Computed values

At the PET-OMat-S (machine-learned potential) level, Hf2SbAsBi2 (space group P4mm) shows a highest zone-centre vibration of the computed cell of 173.4 cm⁻¹ and an energy of mixing from HfAsBi and HfSbBi in the P4/nmm structure of 28.46 meV/atom. According to TASK, ZnSr₂As₂ (space group P3m1, #156) (remark: doubtful: the gap is so narrow that the bands may be inverted) has an electron effective mass of 0.08 electron masses. According to GW (G0W0 from PBE), Rh2O3(II)-type In₂O₃ ([010] axis strained uniaxially by +1.5%) has a computed smallest direct gap of 1.780 eV. Measurements on unstrained In2O3 (cubic, Ia-3) find a band gap of 2.8 eV. According to MACE-MPA-0 (machine-learned potential), Pt₃Sc₂Ca (space group P4/mmm, #123) has a bulk modulus of 92 GPa. At the DFT (LDA) level, BiZnK₂Cs₂P (space group R3m, #160) (remark: doubtful: it includes the strain energy of another functional's geometry) shows an energy of mixing from Cs2K2ZnP2 and Cs2K2ZnBi2 in the R-3m structure of 11.39 meV/atom. According to DFT-r2SCAN, SrYPt2 (space group Amm2) has a volume of 24 Å³ per atom. At the DFT-PBEsol level, AuIrSc₄ (space group P4/mmm, #123) shows a volume of 20 Å³ per atom. At the PBEsol+D3(BJ) level, AlCsC₂S₅O (space group P1, #1) shows a formation energy of -0.7 eV per atom. At the mTASK level, TlK₂PO₄ (space group Imm2, #44) (remark: doubtful) shows a hole mass (harmonic mean over directions) of 1.464 m_e. At the r2SCAN+SOC level, GaAl₃N₂PAs (space group Cm, #8) shows a computed band gap of 0.0 eV. According to DFT-PBEsol, WNb (space group Fd3̄m, #227) ([001] axis strained uniaxially by -2%) has a density of states within about 0.2 eV of the Fermi level of 0.608 states/eV per atom, a mean Fermi velocity of 7.715 10⁵ m/s, an energy relative to the unstrained cell of 6.778 meV/atom and a uniaxial stress, positive in tension of -6.656 GPa. At the DFT (LDA) level, CaCdSn (space group P63mc) (on the lattice of SrCdSn) shows a density of states within about 0.2 eV of the Fermi level of 0.138 states/eV per atom. At the TASK level, ScYNa₂Te₄ (space group P2/m, #10) (remark: doubtful) shows an electron effective mass of 0.68 electron masses. According to r2SCAN+rVV10, NbVC₂ (space group Pmm2, #25) has a volume of 10 Å³ per atom. According to SevenNet-0+D3(BJ) (machine-learned potential), PtSiS (space group Pca2₁, #29) has a formation energy of -0.8 eV per atom. At the DFT-r2SCAN level, Ga₄InAs₄Sb (space group Cm, #8) shows a hole mass (harmonic mean over directions) of 0.072 m_e. According to r2SCAN+rVV10, Ni₅Nb (space group Cmmm, #65) (remark: doubtful: the average over energy may be far from the value at the Fermi level itself, and can even change the other way) has a density of states within about 0.2 eV of the Fermi level of 0.827 states/eV per atom. According to AM05, In₅P₃AsSb (space group R3m, #160) has a computed band gap of 0.0 eV. At the GFN1-xTB (tight binding) level, ordered Ge₀.₄Sn₀.₆ (space group R3m, #160) ((0001)-plane biaxial strain: +4.5%) shows a lowest optical phonon at the zone centre (negative if imaginary) of 21.27 cm⁻¹. According to DFT-r2SCAN, CuPS3 (space group P42/mnm) (remark: without LO-TO splitting) has a highest zone-center phonon of 571 cm⁻¹. According to DFT-r2SCAN, paramontroseite VO₂ (space group Pnma, #62) ((010)-plane biaxial strain: +1.2%) (remark: without LO-TO splitting) has a highest zone-center phonon of 598 cm⁻¹. Experimentally, unstrained VO2 (low-temperature phase, P21/c) has a highest zone-centre phonon of 710 cm⁻¹ (infrared-active, E perpendicular to a_m, infrared spectroscopy). According to DFT-PBEsol, K₃Rb₃OTe₂ (space group Fmm2, #42) has a volume of 35 Å³ per atom. According to MACE-MPA-0+D3(BJ) (machine-learned potential), RuSrTeO₆ (space group P312, #149) ([0001] axis strained uniaxially by -0.8%) has an energy relative to the unstrained cell of 0.221 meV/atom and a uniaxial stress, positive in tension of -0.617 GPa. According to DFT-r2SCAN, Sr₂GeN₂F₂ (space group P3̄m1, #164) has a density of 3.971 g/cm³, a mean distance to the nearest neighbour of 2.148 Å, a lattice constant a of 4.038 Å, a lattice constant c of 9.293 Å and a mean distance from the Ge site to its 2 nearest neighbours of 1.683 Å. According to DFT-r2SCAN, Ga3VO7 (space group R3m) (+1% biaxial strain in the (11-20) plane) has a computed band gap of 3.7 eV. At the DFT-HSE06 level, Pt4Si3Ge5 (space group P-43m) shows a bulk modulus of 148 GPa. According to PBE0, ScAlN2 (space group P3m1) (at 2.5 GPa) has a computed smallest direct gap of 5.218 eV. According to DFT-PBEsol, AgPtScMg (space group F4̄3m, #216) has an elastic constant C44 of 56.59 GPa, a Poisson's ratio (Hill average) of 0.347, a longitudinal speed of sound in a polycrystal of 4.277 km/s, a transverse speed of sound in a polycrystal of 2.070 km/s and an elastic Debye temperature of 268.2 K. At the DFT-r2SCAN level, ordered Ga₀.₅Al₀.₅As (space group P3m1, #156) ((0001)-plane biaxial strain: +1%) shows a computed smallest direct gap of 1.065 eV. According to vdW-DF2, CuTiZr (space group P4/nmm, #129) has a computed band gap of 0.0 eV. According to DFT-r2SCAN, Ag₃Nb₄ (space group P6/mmm, #191) has a density of states within about 0.2 eV of the Fermi level of 0.895 states/eV per atom. According to MACE-MPA-0 (machine-learned potential), Be2CdZn2S5 (space group R3m) (+1% biaxial strain in the (11-20) plane) (remark: without LO-TO splitting) has a highest zone-center phonon of 567 cm⁻¹.